According to vdW-DF3-opt2, K2WCl4I2 (I4/mmm) has a formation energy of -1.32 eV/atom.

According to r2SCAN+SOC, Sc6PtTe2 (P-62m) has a formation energy of -0.98 eV/atom.

According to PET-OMat-S (machine-learned potential), AgCuHgGeTe4 (C2) (C2 order) has a formation energy of -0.07 eV/atom.

At the r2SCAN+D3(BJ) level, SnBiSe3 (R-3) shows a formation energy of -0.37 eV/atom.

According to LDA, MoMnIrGe (F-43m) has a formation energy of -0.12 eV/atom.

At the optB88-vdW level, Pd3Pb4 (R-3m) (remark: doubtful: it includes the strain energy of another functional's geometry) shows a formation energy of -0.13 eV/atom.

At the rev-vdW-DF2 level, Cd2SnCuO4 (Imm2) shows a formation energy of -0.92 eV/atom.

At the PBEsol level, RuAgCu2 (P2/m) shows a formation energy of 0.33 eV/atom.

At the SevenNet-l3i5 (machine-learned potential) level, TlUF6 (R-3) shows a formation energy of -3.22 eV/atom.

At the optB88-vdW level, Ca4Ni4Ga (C2/m) (remark: doubtful: it includes the strain energy of another functional's geometry) shows a formation energy of -0.37 eV/atom.

According to r2SCAN, La4Zn4Mg3In (Pm) has a formation energy of -0.32 eV/atom.

At the PBEsol level, Li3Dy (Fm-3m) (remark: doubtful: the run may have ended in a false, metastable or unconverged electronic or spin state) shows a formation energy of 0.29 eV/atom.

According to PBE+U, ErNiO3 (Pnma) has a formation energy of -2.53 eV/atom.

According to PET-OMAD-S (machine-learned potential), Zr2Ta2Ge3 (C2/m) has a formation energy of -0.46 eV/atom.

According to PBEsol, Ta3V7FeAl (P3m1) has a formation energy of -0.14 eV/atom.

According to r2SCAN, Li2SiTe3 (Imm2) has a formation energy of -0.62 eV/atom.

According to PBEsol, Sc4InC2Pb (P-6m2) has a formation energy of -0.64 eV/atom.

According to PBEsol, UGeS (P4/nmm) has a formation energy of -1.00 eV/atom.

According to RPA@r2SCAN, Co2AlSn2 (P-3m1) has a formation energy of -0.17 eV/atom.

At the r2SCAN level, ordered Cs0.25K0.75Cl2F (I4/mmm) shows a formation energy of -1.54 eV/atom.

At the TM level, RbPtO6I (P312) shows a formation energy of -0.85 eV/atom.

At the SCAN level, Fe5Ga (P-3m1) (remark: doubtful: it includes the strain energy of another functional's geometry) shows a formation energy of -0.13 eV/atom.

At the PBEsol level, W3CP (Cmcm) shows a formation energy of -0.09 eV/atom.

At the HSE06+D3(BJ) level, Ca6SO2I6 (P-31m) shows a formation energy of -2.27 eV/atom.

According to HSE06, C54 RuAl2 has a formation energy of -0.88 eV/atom.

According to r2SCAN, KUCuS3 (Cmcm) has a formation energy of -1.52 eV/atom.

At the PBEsol level, Zr4PbSiN2 (P2/m) shows a formation energy of -1.11 eV/atom.

According to GAM, Li3LaAg4 (R-3m) (remark: doubtful: it includes the strain energy of another functional's geometry) has a formation energy of 0.00 eV/atom.

At the OFR2 level, Ba2PbSe4 (I4/mmm) (remark: doubtful: it includes the strain energy of another functional's geometry) shows a formation energy of -1.20 eV/atom.

At the PBEsol level, PbHg4S3Se2 (C2/m) shows a formation energy of -0.17 eV/atom.

At the PET-OMat-S (machine-learned potential) level, LiAu4Sn (F-43m) shows a formation energy of -0.20 eV/atom.

At the MACE-MPA-0 (machine-learned potential) level, Zn3SeTe2 (C2/c) shows a formation energy of -0.28 eV/atom.